First-principles data

| Crystal | Functional | Remark | Result |
|---|---|---|---|
| glassy Ge–Sb–Te (30 at.% Ge, 18 at.% Sb and 52 at.% Te) | r²SCAN+rVV10 | a learned potential made the glass; this method failed its lab check; its conductivities tend to be low | 100 K thermal conductivity by the Allen-Feldman (AF) method 0.154 W/(m·K); 150 K thermal conductivity by the Allen-Feldman (AF) method 0.161 W/(m·K); 200 K thermal conductivity by the Allen-Feldman (AF) method 0.163 W/(m·K); 250 K thermal conductivity by the Allen-Feldman (AF) method 0.165 W/(m·K); 400 K thermal conductivity by the Allen-Feldman (AF) method 0.166 W/(m·K); 500 K thermal conductivity by the Allen-Feldman (AF) method 0.166 W/(m·K) |
| amorphous C45N23Si17H15 at 3.127 g/cm³ | r²SCAN+rVV10 | a learned potential made the glass; the glass is under strong stress; the alloy has partly unmixed; this method failed its lab check; its conductivities tend to be low | 600 K thermal conductivity by the Allen-Feldman (AF) method 2.02 W/(m·K) |
| glassy zinc magnesium oxide (Mg/(Zn+Mg) = 0.24) | r²SCAN+rVV10 | a learned potential made the glass; this method failed its lab check; its conductivities tend to be low | 100 K thermal conductivity by the Allen-Feldman (AF) method 0.459 W/(m·K); 150 K thermal conductivity by the Allen-Feldman (AF) method 0.595 W/(m·K); 200 K thermal conductivity by the Allen-Feldman (AF) method 0.688 W/(m·K); 250 K thermal conductivity by the Allen-Feldman (AF) method 0.752 W/(m·K); 400 K thermal conductivity by the Allen-Feldman (AF) method 0.848 W/(m·K); 500 K thermal conductivity by the Allen-Feldman (AF) method 0.876 W/(m·K) |
| glassy Ge–Sb–Se (29 at.% Ge, 14 at.% Sb and 57 at.% Se) | r²SCAN+rVV10 | a learned potential made the glass; this method failed its lab check; its conductivities tend to be low | 600 K thermal conductivity by the Allen-Feldman (AF) method 0.175 W/(m·K) |
| amorphous Hf53W28Ge12Ti7 oxide | r²SCAN+rVV10 | a learned potential made the glass; the cells have voids; this method failed its lab check; its conductivities tend to be low | 100 K thermal conductivity by the Allen-Feldman (AF) method 0.314 W/(m·K); 150 K thermal conductivity by the Allen-Feldman (AF) method 0.420 W/(m·K); 200 K thermal conductivity by the Allen-Feldman (AF) method 0.498 W/(m·K); 250 K thermal conductivity by the Allen-Feldman (AF) method 0.557 W/(m·K); 400 K thermal conductivity by the Allen-Feldman (AF) method 0.660 W/(m·K); 500 K thermal conductivity by the Allen-Feldman (AF) method 0.695 W/(m·K) |
| glassy indium-gallium-oxygen (20 at.% In, 20 at.% Ga and 60 at.% O) | r²SCAN+rVV10 | a learned potential made the glass; this method failed its lab check; its conductivities tend to be low | 600 K thermal conductivity by the Allen-Feldman (AF) method 0.876 W/(m·K) |
| glassy Si₀.₆₉Ca₀.₃₁Ox | r²SCAN+rVV10 | a learned potential made the glass; this method failed its lab check; its conductivities tend to be low | 600 K thermal conductivity by the Allen-Feldman (AF) method 0.962 W/(m·K) |
| amorphous B52H23N15Si10 at 2.345 g/cm³ | r²SCAN+rVV10 | a learned potential made the glass; this method failed its lab check; its conductivities tend to be low | 100 K thermal conductivity by the Allen-Feldman (AF) method 0.411 W/(m·K); 150 K thermal conductivity by the Allen-Feldman (AF) method 0.651 W/(m·K); 200 K thermal conductivity by the Allen-Feldman (AF) method 0.843 W/(m·K); 250 K thermal conductivity by the Allen-Feldman (AF) method 0.992 W/(m·K); 400 K thermal conductivity by the Allen-Feldman (AF) method 1.26 W/(m·K); 500 K thermal conductivity by the Allen-Feldman (AF) method 1.36 W/(m·K) |
| amorphous Ti43Nb36Ta21 oxide | r²SCAN+rVV10 | a learned potential made the glass; this method failed its lab check; its conductivities tend to be low | 600 K thermal conductivity by the Allen-Feldman (AF) method 1.05 W/(m·K) |
| glassy Ga–Te–Se (13 at.% Ga, 69 at.% Te and 18 at.% Se) | r²SCAN+rVV10 | a learned potential made the glass; this method failed its lab check; its conductivities tend to be low | 600 K thermal conductivity by the Allen-Feldman (AF) method 0.140 W/(m·K) |
| glassy Si-Mg-O-N (cation ratio Si:Mg = 72:28, N/(N+O) = 0.4) | r²SCAN+rVV10 | a learned potential made the glass; this method failed its lab check; its conductivities tend to be low | 600 K thermal conductivity by the Allen-Feldman (AF) method 1.42 W/(m·K) |
| glassy Si₀.₅₃Y₀.₃La₀.₁₇Ox | r²SCAN+rVV10 | a learned potential made the glass; this method failed its lab check; its conductivities tend to be low | 600 K thermal conductivity by the Allen-Feldman (AF) method 0.780 W/(m·K) |
| amorphous Ti88Pb12 oxide | r²SCAN+rVV10 | a learned potential made the glass; this method failed its lab check; its conductivities tend to be low | 600 K thermal conductivity by the Allen-Feldman (AF) method 1.21 W/(m·K) |
| amorphous Ge44Ag21Te35 | r²SCAN+rVV10 | a learned potential made the glass; this method failed its lab check; its conductivities tend to be low | 100 K thermal conductivity by the Allen-Feldman (AF) method 0.179 W/(m·K); 150 K thermal conductivity by the Allen-Feldman (AF) method 0.189 W/(m·K); 200 K thermal conductivity by the Allen-Feldman (AF) method 0.193 W/(m·K); 250 K thermal conductivity by the Allen-Feldman (AF) method 0.195 W/(m·K); 400 K thermal conductivity by the Allen-Feldman (AF) method 0.197 W/(m·K); 500 K thermal conductivity by the Allen-Feldman (AF) method 0.197 W/(m·K) |
| glassy Ag–Ge–Te (25 at.% Ag, 9 at.% Ge and 66 at.% Te) | r²SCAN+rVV10 | a learned potential made the glass; this method failed its lab check; its conductivities tend to be low | 100 K thermal conductivity by the Allen-Feldman (AF) method 0.160 W/(m·K); 150 K thermal conductivity by the Allen-Feldman (AF) method 0.166 W/(m·K); 200 K thermal conductivity by the Allen-Feldman (AF) method 0.168 W/(m·K); 250 K thermal conductivity by the Allen-Feldman (AF) method 0.169 W/(m·K); 400 K thermal conductivity by the Allen-Feldman (AF) method 0.171 W/(m·K); 500 K thermal conductivity by the Allen-Feldman (AF) method 0.171 W/(m·K) |
| amorphous Al80Mg20 oxynitride with 9% N | r²SCAN+rVV10 | a learned potential made the glass; this method failed its lab check; its conductivities tend to be low | 600 K thermal conductivity by the Allen-Feldman (AF) method 1.81 W/(m·K) |